{"formula": "Hf3C2N (001)", "sg": "I4/mmm", "case": "20.6-Å-thick slab", "xc": "AM05", "work function [eV]": 3.14}
{"formula": "orthorhombic NiGe", "sg": "Pnma", "case": "(100) surface, 10.6 Å film", "xc": "PBEsol", "work function [eV]": 4.69}
{"formula": "platinum nickel germanide PtNiGe", "sg": "I-4m2", "case": "(100) slab, 5.8-Å-thick slab", "xc": "PBE", "work function [eV]": 4.75}
{"formula": "NbMo", "sg": "Cmmm", "case": "(100) surface, 8.1 Å film", "xc": "PBE", "work function [eV]": 3.73}
{"formula": "ruthenium nickel silicide RuNi7Si4", "sg": "C2/m", "case": "(100) slab, 15.2-Å-thick slab", "xc": "PBE", "work function [eV]": 4.35}
{"formula": "Sn2Zr2Se5S3", "case": "two-dimensional (2D) nanosheet", "xc": "LDA", "remark": "doubtful", "work function [eV]": 6.26}
{"formula": "tetragonal WSi2 (110)", "sg": "I4/mmm", "case": "15.9-Å-thick slab", "xc": "PBEsol", "work function [eV]": 4.38, "measured": "WSi2 (I4/mmm): work function 4.62 eV"}
{"formula": "hcp Ni (0001)", "sg": "P63/mmc", "case": "18.1-Å-thick slab", "xc": "r2SCAN", "work function [eV]": 4.91, "measured": "Ni (Fm-3m): work function 4.9 eV (photoelectric)"}
{"formula": "ordered Hf0.5Ti0.5Si (010)", "sg": "P21/m", "case": "5.5-Å-thick slab", "xc": "PBE", "work function [eV]": 4.04}
{"formula": "intermetallic NaTl", "case": "(110)-oriented slab, ~8 Å thick, outermost Na replaced by La", "xc": "PBE", "work function [eV]": 3.17}
{"formula": "ZrHf2Se5Te", "case": "point defect Zr_Se^× (site 4 of 5) in a sheet, cell size N_atoms = 27", "xc": "LDA", "remark": "doubtful", "work function [eV]": 4.37}
{"formula": "Co2GeSi", "sg": "P21", "case": "(100) surface, 13.6 Å film", "xc": "PBE", "work function [eV]": 4.52}
{"formula": "PNbS4", "sg": "I-4", "case": "(100) surface, 14.1 Å film", "xc": "revPBE", "remark": "doubtful: the cells may differ in a second way, such as a distortion that only some of them made, so their differences needn't come from the stated change", "work function [eV]": 5.56}
{"formula": "zirconium nitride ZrN", "sg": "P63/mmc", "case": "(10-10) slab, 5.5-Å-thick slab", "xc": "PBE", "work function [eV]": 3.46, "measured": "ZrN (Fm-3m): work function 3.9 eV"}
{"formula": "NaFeAs", "case": "(100) film, about 8 Å thick (on the ordered crystal's own axes), with Sn for the outermost As", "xc": "r2SCAN", "remark": "doubtful", "work function [eV]": 3.49}
{"formula": "L10-ordered GaMn (110)", "case": "5.7-Å-thick slab", "xc": "PBEsol", "work function [eV]": 4.59}
{"formula": "fluorite-type CoSi2 (110)", "sg": "Fm-3m", "case": "9.4-Å-thick slab", "xc": "PBE", "work function [eV]": 4.81, "measured": "CoSi2 (Fm-3m): work function 4.4 eV (approximate mid-value of reported values)"}
{"formula": "hexagonal close-packed Pb (0001)", "case": "17.9-Å-thick slab", "xc": "PBEsol", "work function [eV]": 3.84, "measured": "Pb (Fm-3m): work function 4.2 eV"}
{"formula": "tantalum tin selenide TaSnSe4", "sg": "P2/m", "case": "two-dimensional (2D) nanosheet, number of layers: 2", "xc": "r2SCAN", "work function [eV]": 5.40}
{"formula": "ordered In0.5Ga0.5Te (11-20)", "sg": "R-3m", "case": "6.3-Å-thick slab", "xc": "LDA", "work function [eV]": 4.57}
{"formula": "nickel silicide NiSi", "sg": "Pmmn", "case": "(110) slab, 6.6-Å-thick slab", "xc": "PBEsol", "work function [eV]": 4.88, "measured": "NiSi (Pnma): work function 4.84 eV (approximate value)"}
{"formula": "tantalum nickel silicide TaNiSi", "sg": "F-43m", "case": "(110) slab, 7.9-Å-thick slab", "xc": "PBEsol", "work function [eV]": 4.91}
{"formula": "ruthenium nickel silicide RuNiSi4", "sg": "P4/mmm", "case": "(101) slab, 6.4-Å-thick slab", "xc": "r2SCAN", "work function [eV]": 5.13}
{"formula": "Janus PtSSe", "sg": "P3m1", "case": "sheet, 3 layers", "xc": "PBE", "remark": "doubtful", "work function [eV]": 5.60}
{"formula": "titanium silicide TiSi", "case": "(010)-oriented slab, ~7 Å thick, outermost Si replaced by Cu", "xc": "r2SCAN", "remark": "doubtful", "work function [eV]": 4.08}
{"formula": "yttrium scandium indium nitride YSc2In2N5", "sg": "C2/m", "case": "(100) slab, 9.5-Å-thick slab", "xc": "rVV10", "work function [eV]": 5.26}
{"formula": "titanium niobium silicide TiNbSi4", "sg": "F222", "case": "(110) slab, 6.2-Å-thick slab", "xc": "PBEsol", "work function [eV]": 4.24}
{"formula": "L12 Pt3Fe", "sg": "Pm-3m", "case": "(111) surface, 6.7 Å film", "xc": "PBEsol", "remark": "not the ground state", "work function [eV]": 5.47}
{"formula": "sodium bismuth sulfide NaBiS2", "case": "(11-20)-oriented slab, approximately 8 Å thick, {110} in cubic notation, with titanium replacing the outermost bismuth", "xc": "HSE06", "work function [eV]": 3.54}
{"formula": "rock-salt LuS (110)", "case": "7.5-Å-thick slab", "xc": "PBE", "work function [eV]": 2.69}
{"formula": "rock-salt InN (001)", "case": "13.9-Å-thick slab", "xc": "PBEsol", "remark": "doubtful", "work function [eV]": 4.32}
{"formula": "calcium iron phosphide CaFe2P2", "case": "(101)-oriented slab, ~7 Å thick, outermost P replaced by Sb", "xc": "PBE", "work function [eV]": 4.56}